Task: estimate the perturbation theory (r2SCAN) result for monoclinic ordered ZnTe0.5S0.5 (Cm, No. 8).
Answer: electronic permittivity, as AMSET was given it 6.8

Task: estimate the perturbation theory (r2SCAN) result for defect chalcopyrite CdIn2Te4 (I-4).
Answer: electronic permittivity, as AMSET was given it 8.5

Task: estimate the perturbation theory (r2SCAN) result for CuAl5Te8 (P-42m).
Answer: electronic permittivity, as AMSET was given it 7.7

Q: What does perturbation theory (r2SCAN) give for tetragonal Ag2GaBSe4 (I-4, No. 82)?
A: The electronic permittivity, as AMSET was given it is 8.0.

Q: What does perturbation theory (r2SCAN) give for sanmartinite (zinc tungstate)?
A: The electronic permittivity, as AMSET was given it is 4.9.

Task: estimate the perturbation theory (r2SCAN) result for rhombohedral LaGaTe2 (R-3m, No. 166) (temperature: 900, bands: hse06, carriers: electrons, doping: 19).
Answer: electronic permittivity, as AMSET was given it 9.9

Task: estimate the perturbation theory (r2SCAN) result for monoclinic CaSnI4 (C2/m, No. 12).
Answer: electronic permittivity, as AMSET was given it 4.8

Task: estimate the perturbation theory (r2SCAN) result for tetragonal CuPN2 (I-42d, No. 122).
Answer: electronic permittivity, as AMSET was given it 6.1

Task: estimate the perturbation theory (r2SCAN) result for tetragonal CsCd4P3 (P4/mmm, No. 123).
Answer: electronic permittivity, as AMSET was given it 9.2

Q: What does perturbation theory (r2SCAN) give for tetragonal CuMg2InS4 (I-42m, No. 121)?
A: The electronic permittivity, as AMSET was given it is 5.4.

Task: estimate the perturbation theory (r2SCAN) result for tetragonal strontium phosphide (I-42d, No. 122).
Answer: electronic permittivity, as AMSET was given it 8.0

Task: estimate the perturbation theory (r2SCAN) result for monoclinic ZnBe2Se3 (Cc, No. 9).
Answer: electronic permittivity, as AMSET was given it 5.9

Q: What does perturbation theory (r2SCAN) give for rhombohedral La6WO12 (R-3, No. 148)?
A: The electronic permittivity, as AMSET was given it is 4.4.

Q: What does perturbation theory (r2SCAN) give for CdIn2S4 (Fd-3m)?
A: The electronic permittivity, as AMSET was given it is 6.3.

Task: estimate the perturbation theory (r2SCAN) result for cotunnite-type strontium hydride (Pnma, No. 62).
Answer: electronic permittivity, as AMSET was given it 3.8

Q: What does perturbation theory (r2SCAN) give for tetragonal Mg2CdZn2Te5 (I-4m2, No. 119)?
A: The electronic permittivity, as AMSET was given it is 6.5.

Q: What does perturbation theory (r2SCAN) give for rhombohedral CdAl4Sb4S (R3m, No. 160)?
A: The electronic permittivity, as AMSET was given it is 9.2.

Q: What does perturbation theory (r2SCAN) give for rhombohedral Sb2Te2S (R-3m, No. 166)?
A: The electronic permittivity, as AMSET was given it is 23.5.

Q: What does perturbation theory (r2SCAN) give for SrSnS3 (Pnma)?
A: The electronic permittivity, as AMSET was given it is 7.2.

Q: What does perturbation theory (r2SCAN) give for rhombohedral scandium(III) oxide (R-3c, No. 167)?
A: The electronic permittivity, as AMSET was given it is 4.4.

Q: What does perturbation theory (r2SCAN) give for monoclinic Hg2BeTe3 (Cc, No. 9)?
A: The electronic permittivity, as AMSET was given it is 10.8.

Task: estimate the perturbation theory (r2SCAN) result for trigonal CaCdSeS (P3m1, No. 156).
Answer: electronic permittivity, as AMSET was given it 5.2

Task: estimate the perturbation theory (r2SCAN) result for CuInSnS4 thiospinel (Imma, No. 74).
Answer: electronic permittivity, as AMSET was given it 8.9

Task: estimate the perturbation theory (r2SCAN+U) result for ilmenite-type CuVO3 (R-3, No. 148) (temperature: 900, bands: hse06, carriers: holes, doping: 19).
Answer: electronic permittivity, as AMSET was given it 11.8

Q: What does perturbation theory (r2SCAN) give for tetragonal Al2MoO6 (P4_2/mnm, No. 136)?
A: The electronic permittivity, as AMSET was given it is 5.2.

Task: estimate the perturbation theory (r2SCAN) result for monoclinic YSb3S6 (P2_1/m, No. 11).
Answer: electronic permittivity, as AMSET was given it 9.0

Q: What does perturbation theory (r2SCAN) give for tetragonal CaAg2SnS4 (P-42m, No. 111)?
A: The electronic permittivity, as AMSET was given it is 5.7.

Q: What does perturbation theory (r2SCAN) give for tetragonal NaLaSe4 (P4/nbm, No. 125)?
A: The electronic permittivity, as AMSET was given it is 7.1.

Q: What does perturbation theory (r2SCAN) give for tetragonal Ag2ZnSiTe4 (I-4, No. 82)?
A: The electronic permittivity, as AMSET was given it is 9.3.

Task: estimate the perturbation theory (r2SCAN) result for monoclinic BaCuCl3 (P2_1/c, No. 14).
Answer: electronic permittivity, as AMSET was given it 3.4

Q: What does perturbation theory (r2SCAN) give for chalcopyrite GaAs0.5P0.5 (I-42d, No. 122)?
A: The electronic permittivity, as AMSET was given it is 10.3.

Q: What does perturbation theory (r2SCAN) give for tetragonal barium tritelluride (P-42_1m, No. 113)?
A: The electronic permittivity, as AMSET was given it is 11.3.